Calculated properties

## Ba$_2$UCuO$_6$ (#87)
HSE06 results
calculated maximum bandgap in the neighbourhood of the Fermi energy: 3.186 eV
calculated electronic gap between occupied and empty levels: 3.186 eV
maximum spin magnetic moment on a single atom: 0.725 μB

## Co$_2$PtNi$_2$(1 1 0) slab (#139), 3.6 Å film
HSE06 results
calculated bandgap energy: 0.00 eV

## InCrGaF$_6$ (#5), neutral Ga self-interstitial, 27-atom cell
HSE06 results
maximum host-atom displacement Δr$_{max}$: 1.651 angstrom

## TiAu2Sn (P4/mmm), neutral Ti vacancy, 32-atom cell
AM05 results
density of electronic states g(E) within roughly 0.4 eV on either side of the Fermi level: 0.695 states/eV per atom

## LuFeNO (#123)
r²SCAN results
total magnetic moment per atom: 1.00 μ_B/atom

## MnAu$_5$Cu$_2$ (#55), neutral Au monovacancy (site 2 of 3), 32-atom cell
r²SCAN results
mean outward displacement of first-shell atoms from the defect site: -0.067 angstrom
maximum host-atom displacement Δr$_{max}$: 0.171 angstrom

## Zn$_3$Se$_2$Te(0 1 0) slab (#9), 6.1 Å film
HSE12 results
remark: doubtful: it includes the strain energy of another functional's geometry
E$_{surf}$: 0.34 J m-2

## TiNbZn2 (P4/mmm), neutral Nb vacancy, 32-atom cell
r2SCAN+SOC results
density of electronic states g(E) within roughly 0.4 eV on either side of the Fermi level: 0.706 states/eV per atom

## PtPd3Se8 (C2/m), sheet, 1 layer
r²SCAN results
ionization potential (IP): 5.74 eV

## ScHfSb (#129), W dopant on a Sc site, 1 in 8
optB86b-vdW results
remark: doubtful: it includes the strain energy of another functional's geometry
ΔE$_{sub}$: 3.12 eV

## GdCoBC (Cc)
PET-OMat-S (machine-learned potential) results
formation energy per atom: -0.37 eV atom⁻¹

## RhPd$_4$Ni$_4$(1 0 0) slab (#139), 7.9 Å film
r2SCAN+rVV10 results
E$_{vac}$ − E$_F$: 4.59 eV